DFT results

When the neutral C vacancy (site 1 of 2) in tantalum carbide (TaC) [P63mc] (32-atom cell) is calculated with DFT (PBE), the density of states within about 0.4 eV of the Fermi level is 0.422 states/eV per atom.
When rutile iridium oxide is calculated with DFT (PBEsol), the density of states within about 0.4 eV of the Fermi level is 0.460 states/eV per atom.
We ran DFT (PBEsol) on the neutral N vacancy in Zr4C3N [Pm-3m] (32-atom cell) and found that its density of states within about 0.4 eV of the Fermi level is 0.240 states/eV per atom.
When a neutral Re vacancy in Na2Re2AsP [P4mm] (under +3% of biaxial strain in the (001) plane, 24-atom cell) is calculated with DFT (PBE), the density of states within about 0.4 eV of the Fermi level is 0.543 states/eV per atom.
When TaMo3S6Se2 [Imm2] is calculated with GFN1-xTB (tight binding), the density of states within about 0.4 eV of the Fermi level is 0.343 states/eV per atom.
We ran DFT (PBE) on BaNaP6 [Cm] and found that its density of states within about 0.4 eV of the Fermi level is 0.208 states/eV per atom.
We ran DFT (r2SCAN) on a two-dimensional (2D) nanosheet of NiGaS2Cl2 and found that its density of states within about 0.4 eV of the Fermi level is 0.318 states/eV per atom, its spin polarisation near the Fermi level is 32.66 % and its largest spin moment on one atom is 0.166 μB.
When HfSnZrTiS8 [P2/m] is calculated with DFT (PBE), the density of states within about 0.4 eV of the Fermi level is 0.123 states/eV per atom.
We ran DFT (PBEsol) on IrNiAs [P4/nmm] (remark: doubtful: the average over energy may be far from the value at the Fermi level itself, and can even change the other way) and found that its density of states within about 0.4 eV of the Fermi level is 0.259 states/eV per atom.
When a Cl atom occupying a S lattice site (site 3 of 3) in a sheet of Hf3TaS3Se5 (16.7% Cl) is calculated with DFT (PBE), the density of states within about 0.4 eV of the Fermi level is 0.306 states/eV per atom.
When ordered W0.5Mo0.5Si2 [C2/m] is calculated with DFT (PBE), the density of states within about 0.4 eV of the Fermi level is 0.124 states/eV per atom.
We ran DFT (r2SCAN) on a Bi atom occupying a Si lattice site (site 2 of 4) in Ti2PtNiSi4 [Pm] (25% Bi) and found that its density of states within about 0.4 eV of the Fermi level is 0.642 states/eV per atom.
When the neutral Sn vacancy in TiSnS3Se [Ima2] (24-atom cell) is calculated with DFT (PBE), the density of states within about 0.4 eV of the Fermi level is 0.241 states/eV per atom.
When a Li atom occupying a Cu lattice site in MgCuAl2 [Cmcm] (25% Li) is calculated with PBE+D3, the density of states within about 0.4 eV of the Fermi level is 0.271 states/eV per atom.
We ran DFT (r2SCAN) on Nb2CN [Pm] and found that its density of states within about 0.4 eV of the Fermi level is 0.340 states/eV per atom.
We ran DFT (PBEsol) on Ti5VN6 [C2/m] and found that its density of states within about 0.4 eV of the Fermi level is 0.463 states/eV per atom.
We ran DFT (PBEsol) on Ba3TaTi2O9 [P2/m] and found that its density of states within about 0.4 eV of the Fermi level is 0.189 states/eV per atom.
When Ge substituting for Si in TiMoSi [Ima2] (1 in 8) is calculated with DFT (PBE), the density of states within about 0.4 eV of the Fermi level is 0.784 states/eV per atom.
We ran DFT (PBEsol) on a Sn atom occupying an Al lattice site (site 4 of 5) in Nb2Rh5Cu2Al5 [P4mm] (10% Sn) (remark: doubtful: the average over energy may be far from the value at the Fermi level itself, and can even change the other way) and found that its density of states within about 0.4 eV of the Fermi level is 0.439 states/eV per atom.
We ran LAK on TiSn3Se8 [C2/m] and found that its density of states within about 0.4 eV of the Fermi level is 0.150 states/eV per atom.
We ran DFT (r2SCAN) on a P atom occupying a C lattice site (next to 3 Ta and 3 Ti) in TiTaNbC3 [P3m1] (16.7% P) and found that its density of states within about 0.4 eV of the Fermi level is 0.356 states/eV per atom.
When a Sr atom occupying a Ca lattice site in CaScPt4 [F-43m] (1 in 4) is calculated with DFT (PBEsol), the density of states within about 0.4 eV of the Fermi level is 0.675 states/eV per atom.
We ran DFT (PBE) on a two-dimensional (2D) nanosheet of HfSeTe (remark: doubtful) and found that its density of states within about 0.4 eV of the Fermi level is 0.184 states/eV per atom.
When NbMo3CN3 [P3m1] is calculated with DFT (r2SCAN), the density of states within about 0.4 eV of the Fermi level is 0.344 states/eV per atom.